According to r2SCAN, CaCu2GaAl [P4/nmm] has a Cu 3d PDOS per atom integrated over occupied states of 9.7, an occupied Cu 3d band center relative to the Fermi level of -3.44 eV, a Ga 4s PDOS per atom integrated over occupied states of 1.3, an occupied Ga 4s band center relative to the Fermi level of -6.25 eV, a Ga 4p PDOS per atom integrated over occupied states of 2.6 and an occupied Ga 4p band center relative to the Fermi level of -2.89 eV.

At the r2SCAN+U+rVV10 level, Li₂Co(CO₃)₂·4H₂O [C2/c, #15] shows a Co 3d PDOS per atom integrated over occupied states of 7.2, a barycentre of the filled part of the Co 3d band referenced to the valence band edge E_v of -2.16 eV, a H 1s PDOS per atom integrated over occupied states of 0.4, a barycentre of the filled part of the H 1s band referenced to the valence band edge E_v of -7.42 eV, a C 2p PDOS per atom integrated over occupied states of 1.4 and a barycentre of the filled part of the C 2p band referenced to the valence band edge E_v of -6.33 eV.

At the r2SCAN level, W₂Gd₂O₉ [P2₁/c, #14] shows an O 2p PDOS per atom integrated over occupied states of 4.8 and a barycentre of the filled part of the O 2p band referenced to the valence band edge E_v of -2.37 eV.

At the r2SCAN level, MgAg5 [R32] shows an Ag 4d PDOS per atom integrated over occupied states of 9.9 and an occupied Ag 4d band center relative to the Fermi level of -4.93 eV.

At the r2SCAN level, Ni₆VNb [Pmm2, #25] shows a Nb 4d PDOS per atom integrated over occupied states of 4.5, an occupied Nb 4d band center relative to the Fermi level of -3.37 eV, a V 3d PDOS per atom integrated over occupied states of 3.9, an occupied V 3d band center relative to the Fermi level of -2.43 eV, a Ni 3d PDOS per atom integrated over occupied states of 8.8 and an occupied Ni 3d band center relative to the Fermi level of -2.27 eV.

According to r2SCAN+rVV10, C6H8N2S4 [P21/c] has a S 3p PDOS per atom integrated over occupied states of 3.9 and a barycentre of the filled part of the S 3p band referenced to the valence band edge E_v of -3.29 eV.

At the r2SCAN+rVV10 level, Ce₂NaRb₃S₆ [C2/m, #12] shows a Rb 4p PDOS per atom integrated over occupied states of 6.0, a barycentre of the filled part of the Rb 4p band referenced to the valence band edge E_v of -9.78 eV, a Ce 5d PDOS per atom integrated over occupied states of 2.1, a Ce 4f PDOS per atom integrated over occupied states of 1.0, a barycentre of the filled part of the Ce 4f band referenced to the valence band edge E_v of -0.35 eV and a S 3p PDOS per atom integrated over occupied states of 4.8.

At the r2SCAN+rVV10 level, BiBa₂Cl [R3̄m, #166] shows a Ba 5p PDOS per atom integrated over occupied states of 6.0, a barycentre of the filled part of the Ba 5p band referenced to the valence band edge E_v of -13.53 eV, a Bi 6s PDOS per atom integrated over occupied states of 1.8, a barycentre of the filled part of the Bi 6s band referenced to the valence band edge E_v of -9.08 eV, a Bi 6p PDOS per atom integrated over occupied states of 5.0 and a barycentre of the filled part of the Bi 6p band referenced to the valence band edge E_v of -0.57 eV.

According to r2SCAN, ZnCu₄Ti [F4̄3m, #216] has a Ti 3d PDOS per atom integrated over occupied states of 3.0, an occupied Ti 3d band center relative to the Fermi level of -1.94 eV, a Cu 3d PDOS per atom integrated over occupied states of 9.7, an occupied Cu 3d band center relative to the Fermi level of -3.36 eV, a Zn 3d PDOS per atom integrated over occupied states of 10 and an occupied Zn 3d band center relative to the Fermi level of -7.37 eV.

At the r2SCAN level, AlPdRhMn [I4̄m2, #119] shows a Mn 3d PDOS per atom integrated over occupied states of 5.5, an occupied Mn 3d band center relative to the Fermi level of -3.29 eV, a Rh 4d PDOS per atom integrated over occupied states of 8.5, an occupied Rh 4d band center relative to the Fermi level of -2.87 eV, a Pd 4d PDOS per atom integrated over occupied states of 9.3 and an occupied Pd 4d band center relative to the Fermi level of -4.02 eV.

According to r2SCAN, ZnCu₃Hf [P2₁/m, #11] has a Hf 5d PDOS per atom integrated over occupied states of 3.4, an occupied Hf 5d band center relative to the Fermi level of -2.54 eV, a Cu 3d PDOS per atom integrated over occupied states of 9.7, an occupied Cu 3d band center relative to the Fermi level of -3.50 eV, a Zn 3d PDOS per atom integrated over occupied states of 10 and an occupied Zn 3d band center relative to the Fermi level of -7.56 eV.

According to r2SCAN, AuAgLa [Pmma, #51] has a La 5d PDOS per atom integrated over occupied states of 2.2, an occupied La 5d band center relative to the Fermi level of -2.40 eV, a La 4f PDOS per atom integrated over occupied states of 0.2, an occupied La 4f band center relative to the Fermi level of -2.11 eV, an Ag 4d PDOS per atom integrated over occupied states of 9.8 and an occupied Ag 4d band center relative to the Fermi level of -4.90 eV.